When rhombohedral PdTiF$_{6}$ (R-3) (300 K) is calculated with r2SCAN, the lattice thermal conductivity along the a axis is 4.2 W m-1 K-1, the κ$_{L}$ along b is 4.2 W m-1 K-1 and the lattice thermal conductivity κ$_{l}$ in the c direction is 5.9 W m-1 K-1.

When orthorhombic CsErSiS$_{4}$ (P2$_{1}$2$_{1}$2$_{1}$) (600 K) is calculated with r2SCAN+rVV10, the lattice thermal conductivity along the a axis is 0.59 W m-1 K-1, the κ$_{L}$ along b is 0.80 W m-1 K-1 and the lattice thermal conductivity κ$_{l}$ in the c direction is 0.31 W m-1 K-1.

When monoclinic OsSbSe (P2$_{1}$/c) (600 K) is calculated with r2SCAN, the κ$_{lat}$ is 10 W m-1 K-1, the lattice thermal conductivity κ$_{l}$ in the absence of isotopic disorder is 10 W m-1 K-1, the lattice thermal conductivity at a crystallite size of 100 nm is 6.4 W m-1 K-1, the phonon thermal diffusivity D$_{ph}$ is 5.1 mm²/s, the volumetric specific heat at constant volume is 2.02 MJ/(m³ K) and the heat-capacity-weighted anharmonic linewidth-to-frequency ratio in percent is 0.56.

When hexagonal CsCoCl$_{3}$ (P6$_{3}$/mmc) (300 K) is calculated with r2SCAN+U+rVV10, the κ$_{lat}$ is 1.6 W m-1 K-1, the lattice thermal conductivity κ$_{l}$ in the absence of isotopic disorder is 1.7 W m-1 K-1, the lattice thermal conductivity at a crystallite size of 100 nm is 1.4 W m-1 K-1, the phonon thermal diffusivity D$_{ph}$ is 1.1 mm²/s, the volumetric specific heat at constant volume is 1.50 MJ/(m³ K) and the heat-capacity-weighted anharmonic linewidth-to-frequency ratio in percent is 4.5.

We ran r2SCAN on orthorhombic SnB$_{4}$O$_{7}$ (Pmn2$_{1}$) (600 K) and found that its κ$_{lat}$ is 4.0 W m-1 K-1, its lattice thermal conductivity κ$_{l}$ in the absence of isotopic disorder is 4.1 W m-1 K-1, its lattice thermal conductivity at a crystallite size of 100 nm is 3.7 W m-1 K-1, its phonon thermal diffusivity D$_{ph}$ is 1.0 mm²/s, its volumetric specific heat at constant volume is 3.91 MJ/(m³ K) and its heat-capacity-weighted anharmonic linewidth-to-frequency ratio in percent is 2.7.

When triclinic AgPdO(PO$_{4}$) (P-1) (300 K) is calculated with r2SCAN, the κ$_{lat}$ is 2.0 W m-1 K-1, the lattice thermal conductivity κ$_{l}$ in the absence of isotopic disorder is 2.0 W m-1 K-1, the lattice thermal conductivity at a crystallite size of 100 nm is 1.8 W m-1 K-1, the phonon thermal diffusivity D$_{ph}$ is 0.79 mm²/s, the volumetric specific heat at constant volume is 2.51 MJ/(m³ K) and the heat-capacity-weighted anharmonic linewidth-to-frequency ratio in percent is 3.8.

When rhombohedral CrMoF$_{6}$ (R-3) (300 K) is calculated with r2SCAN+U, the lattice thermal conductivity along the a axis is 9.7 W m-1 K-1, the κ$_{L}$ along b is 9.7 W m-1 K-1 and the lattice thermal conductivity κ$_{l}$ in the c direction is 14 W m-1 K-1.

We ran r2SCAN on BaGa2O4 (P63) (at 300 K) and found that its lattice thermal conductivity along the a axis is 1.0 W m-1 K-1, its κ$_{L}$ along b is 1.0 W m-1 K-1 and its lattice thermal conductivity κ$_{l}$ in the c direction is 1.5 W m-1 K-1.

When monoclinic SnWO$_{4}$ (P2$_{1}$/c) (300 K) is calculated with r2SCAN, the κ$_{lat}$ is 1.6 W m-1 K-1, the lattice thermal conductivity κ$_{l}$ in the absence of isotopic disorder is 1.6 W m-1 K-1, the lattice thermal conductivity at a crystallite size of 100 nm is 1.3 W m-1 K-1, the phonon thermal diffusivity D$_{ph}$ is 0.72 mm²/s, the volumetric specific heat at constant volume is 2.19 MJ/(m³ K) and the heat-capacity-weighted anharmonic linewidth-to-frequency ratio in percent is 4.1.

We ran r2SCAN on orthorhombic CaPdP$_{2}$O$_{7}$ (Imma) (300 K) and found that its κ$_{lat}$ is 3.7 W m-1 K-1, its lattice thermal conductivity κ$_{l}$ in the absence of isotopic disorder is 3.8 W m-1 K-1, its lattice thermal conductivity at a crystallite size of 100 nm is 2.9 W m-1 K-1, its phonon thermal diffusivity D$_{ph}$ is 1.7 mm²/s, its volumetric specific heat at constant volume is 2.18 MJ/(m³ K) and its heat-capacity-weighted anharmonic linewidth-to-frequency ratio in percent is 1.7.

When monoclinic Sr$_{2}$SiTe$_{2}$S$_{2}$ (P2$_{1}$/m) (600 K) is calculated with r2SCAN+rVV10, the κ$_{lat}$ is 0.61 W m-1 K-1, the lattice thermal conductivity κ$_{l}$ in the absence of isotopic disorder is 0.61 W m-1 K-1, the lattice thermal conductivity at a crystallite size of 100 nm is 0.53 W m-1 K-1, the phonon thermal diffusivity D$_{ph}$ is 0.42 mm²/s, the volumetric specific heat at constant volume is 1.43 MJ/(m³ K) and the heat-capacity-weighted anharmonic linewidth-to-frequency ratio in percent is 7.1.

When rhombohedral BaCo$_{2}$(PO$_{4}$)$_{2}$ (R-3) (300 K) is calculated with r2SCAN+U, the κ$_{lat}$ is 3.8 W m-1 K-1, the lattice thermal conductivity κ$_{l}$ in the absence of isotopic disorder is 3.8 W m-1 K-1, the lattice thermal conductivity at a crystallite size of 100 nm is 2.9 W m-1 K-1, the phonon thermal diffusivity D$_{ph}$ is 1.6 mm²/s, the volumetric specific heat at constant volume is 2.34 MJ/(m³ K) and the heat-capacity-weighted anharmonic linewidth-to-frequency ratio in percent is 2.1.

When tetragonal GdVO$_{4}$ (I4$_{1}$/a) (600 K) is calculated with r2SCAN, the lattice thermal conductivity along the a axis is 3.6 W m-1 K-1, the κ$_{L}$ along b is 3.6 W m-1 K-1 and the lattice thermal conductivity κ$_{l}$ in the c direction is 2.9 W m-1 K-1.

When Bi2GeO5 (Cmc21) (at 300 K) is calculated with r2SCAN, the κ$_{lat}$ is 1.5 W m-1 K-1, the lattice thermal conductivity κ$_{l}$ in the absence of isotopic disorder is 1.5 W m-1 K-1, the lattice thermal conductivity at a crystallite size of 100 nm is 1.3 W m-1 K-1, the phonon thermal diffusivity D$_{ph}$ is 0.66 mm²/s, the volumetric specific heat at constant volume is 2.27 MJ/(m³ K) and the heat-capacity-weighted anharmonic linewidth-to-frequency ratio in percent is 4.7.

We ran r2SCAN on ZnTa2O6 (P321) (at 600 K) and found that its κ$_{lat}$ is 2.9 W m-1 K-1, its lattice thermal conductivity κ$_{l}$ in the absence of isotopic disorder is 2.9 W m-1 K-1, its lattice thermal conductivity at a crystallite size of 100 nm is 2.4 W m-1 K-1, its phonon thermal diffusivity D$_{ph}$ is 0.85 mm²/s, its volumetric specific heat at constant volume is 3.45 MJ/(m³ K) and its heat-capacity-weighted anharmonic linewidth-to-frequency ratio in percent is 5.8.

When orthorhombic AgInTeSe (I2$_{1}$2$_{1}$2$_{1}$) (300 K) is calculated with r2SCAN+rVV10, the lattice thermal conductivity along the a axis is 0.70 W m-1 K-1, the κ$_{L}$ along b is 0.78 W m-1 K-1 and the lattice thermal conductivity κ$_{l}$ in the c direction is 0.65 W m-1 K-1.